DFT results

Formula, Case, Functional, Remark, Result
amorphous-phase InGaZnO4, "In atom (bonded to 5 O; 3.36 Å from the defect) at interstitial H (charge +1; as a hydroxyl; nearest metals Ga at 2.3 Å, Zn at 2.5 Å, Zn at 2.5 Å, In at 2.6 Å and Zn at 2.7 Å)", HSE06 on r2SCAN geometries, "such values missed their lab check, which had only other elements; a learned potential made the glass", indium-115 quadrupolar coupling C_Q 244 MHz
amorphous In-Ga-Zn-O (In:Ga:Zn = 10:1:1), "In atom (bonded to 5 O at 2.07 to 2.29 Å), defect-free, quenched sample 4", LAK on r2SCAN geometries, "such values missed their lab check, which had only other elements; a learned potential made the glass", indium-115 quadrupolar coupling C_Q -270 MHz
amorphous In-Ga-Zn-O (In:Ga:Zn = 4:1:1), "In atom (bonded to 6 O; 2.71 Å from the defect) at an O vacancy (charge 0; the missing O was bonded to 4 In; nearest metals In at 1.7 Å, In at 1.9 Å, In at 2.4 Å, In at 2.7 Å and In at 3.5 Å)", r²SCAN, "such values missed their lab check, which had only other elements; a learned potential made the glass", indium-115 quadrupolar coupling C_Q 234 MHz; electric field gradient asymmetry parameter 0.73
a-InZnO (In:Zn = 1:3), "In atom (bonded to 4 O; to 5 O without the defect; 2.62 Å from the defect) at an O vacancy (charge +2; the missing O was bonded to 1 In and 3 Zn; nearest metals Zn at 1.9 Å, In at 2.6 Å, Zn at 2.7 Å, Zn at 2.7 Å and Zn at 3.1 Å)", LAK on r2SCAN geometries, "such values missed their lab check, which had only other elements; a learned potential made the glass", indium-115 quadrupolar coupling C_Q 247 MHz
a-InGaO (In:Ga = 1:1), "In atom (with a share of the trapped electrons; neighbours O at 2.09, 2.19, 2.29 and 2.38 Å; nearest metal In at 2.87 Å; 1.55 Å from the defect) at an O vacancy (charge 0; the missing O was bonded to 2 In and 1 Ga; nearest metals In at 1.6 Å, In at 1.8 Å, Ga at 2.2 Å, Ga at 3.6 Å and Ga at 3.7 Å)", r²SCAN, "such values missed their lab check, which had only other elements; a learned potential made the glass", indium-115 quadrupolar coupling C_Q -272 MHz; electric field gradient asymmetry parameter 0.44
a-InZnO (In:Zn = 5:1), "In atom (bonded to 5 O; to 6 O without the defect; 2.33 Å from the defect) at an O vacancy (charge 0; the missing O was bonded to 4 In; nearest metals In at 2.0 Å, In at 2.1 Å, In at 2.3 Å, In at 2.4 Å and In at 3.5 Å)", HSE06 on r2SCAN geometries, "such values missed their lab check, which had only other elements; a learned potential made the glass; it may ionize in a larger cell", indium-115 quadrupolar coupling C_Q 221 MHz
amorphous In-Ga-Zn oxide (In:Ga:Zn = 5:1:3), "In atom (bonded to 6 O at 2.04 to 2.41 Å) (the higher in coupling of 2 such), defect-free, quenched sample 4", r2SCAN with semicore states, "such values missed their lab check, which had only other elements; a learned potential made the glass", indium-115 quadrupolar coupling C_Q 187 MHz
amorphous In-Ga-Zn oxide (In:Ga:Zn = 3:1:1), "In atom (bonded to 6 O at 2.06 to 2.45 Å), defect-free, quenched sample 1", LAK on r2SCAN geometries, "such values missed their lab check, which had only other elements; a learned potential made the glass", indium-115 quadrupolar coupling C_Q 62 MHz